We ran r²SCAN on a neutral oxygen monovacancy in triclinic zinc pyrovanadate (Zn2V2O7) (P-1, triclinic) and found that its ΔM_tot per vacancy is 2 Bohr magnetons.